YAuP (space group P-6m2) by DFT (PBEsol) → lowest ω_opt(Γ) (< 0 if imaginary) 28.79 cm^-1
orthorhombic ScAlSi (space group Cmcm) by HSE06 hybrid DFT → lowest ω_opt(Γ) (< 0 if imaginary) 166.1 cm^-1
sphalerite-type CdSe, (110)-plane biaxial strain: -3% by PET-OMat-S (machine-learned potential) → lowest ω_opt(Γ) (< 0 if imaginary) 163.1 cm^-1
Ca2V2O7 (space group C2/m) by DFT (PBEsol) → lowest ω_opt(Γ) (< 0 if imaginary) 117.7 cm^-1, orientationally averaged electronic relative permittivity ε_r,∞ 3.772, static refractive index n(0) averaged over directions 1.942
YZrPtPd (space group F-43m) by DFT (PBEsol) → lowest ω_opt(Γ) (< 0 if imaginary) 49.90 cm^-1
WPtAg (space group P4/nmm), +1.2% biaxial strain in the (001) plane by EAM (force field) → lowest ω_opt(Γ) (< 0 if imaginary) 47.84 cm^-1
cubic RhPdCuAl (space group F-43m), (111) in-plane biaxial strain of +3%, no out-of-plane cell relaxation by r2SCAN meta-GGA → lowest ω_opt(Γ) (< 0 if imaginary) 150.7 cm^-1
SrPbCd2O2S2 (space group P3m1), on the lattice of SrPbZn2O2S2 by r2SCAN+rVV10 → lowest ω_opt(Γ) (< 0 if imaginary) 29.97 cm^-1
tetragonal Ti2Rh (space group I4/mmm), (001)-plane biaxial strain: -1.2% by PET-OMAD-S (machine-learned potential) → lowest ω_opt(Γ) (< 0 if imaginary) 184.1 cm^-1
tetragonal CaIr2As2 (space group I4/mmm), lattice fixed to that of SrIr2As2 by DFT (PBEsol) → lowest ω_opt(Γ) (< 0 if imaginary) 77.00 cm^-1
orthorhombic Zr3SiSe (space group Cmcm), (001)-plane biaxial strain: +0.8% by DFT (PBEsol) → lowest ω_opt(Γ) (< 0 if imaginary) 78.17 cm^-1
NiAs-type MgTe by DFT (PBEsol) → lowest ω_opt(Γ) (< 0 if imaginary) 93.52 cm^-1, orientationally averaged electronic relative permittivity ε_r,∞ 9.070, static refractive index n(0) averaged over directions 3.012
tetragonal SnPbTi2O6 (space group P4mm) by DFT (PBEsol) → lowest ω_opt(Γ) (< 0 if imaginary) 31.05 cm^-1, orientationally averaged electronic relative permittivity ε_r,∞ 6.812, static refractive index n(0) averaged over directions 2.610, birefringence (n_e − n_o) -0.063
orthorhombic Ge3Si7 (space group Imm2), +1% [010] uniaxial strain by GFN1-xTB (tight binding) → lowest ω_opt(Γ) (< 0 if imaginary) 69.37 cm^-1
Co2AlSi2 (space group P-3m1), +2% biaxial strain in the (0001) plane by r2SCAN meta-GGA → lowest ω_opt(Γ) (< 0 if imaginary) 204.1 cm^-1
cubic Cu3AsS4 (space group P-43m), (111)-plane biaxial strain: +3% by HSE12 → lowest ω_opt(Γ) (< 0 if imaginary) 51.80 cm^-1